Computed values

Crystal	Case	Theory	Remark	⟨d⟩ of the stretching bonds [Å]	Bond-parallel Cartesian force constant k∥ between the two bonded atoms [eV/Å²]
bare Si(001)-2×1	band of the As-H stretch of AsH2 bonded to Si (the higher in wavenumber of 2 such; one mode per cell) at the reacting site after the step AsH3(g) → AsH2* + H* (at the two atoms of one dimer (bare Si and bare Ge)), 2.4 nm² cell	r²SCAN+rVV10	the product may have lower forms	1.524	16.4
α-cristobalite SiO2(101) surface with 4.9 NH2/nm²	band of the symmetric N-H stretch of NH2 bonded to Hf and Si (one mode per cell) at the reacting site after the step N-H* + HfCl4 → N-HfCl3* + HCl, 1.6 nm² cell	r²SCAN+rVV10	one of several forms of this termination; the product may have lower forms	1.024	37.8